{"formula": "the aqueous cleavage of the Si-O bond of Si(OSiH3)F2-OSiH3 (a cluster model of SiO2) by acetic acid", "case": "3 further explicit waters, etchant at 1 mol/L, associative path", "xc": "ωB97M-V/C-PCM//B3LYP-D4", "remark": "this method missed its lab check; the change with temperature is unreliable", "base-10 logarithm of the per-bond Eyring rate in s⁻¹ at 80 °C and an etchant concentration of 1 mol L⁻¹": -0.7}
{"formula": "HfN", "sg": "Fm3̄m, cubic", "case": "slip by 1/2[11̄0] on the (110) plane, 3% compressive strain normal to the plane, including the work done against the constant normal stress", "xc": "r2SCAN", "magnitude of the slip displacement vector [Å]": 3.200}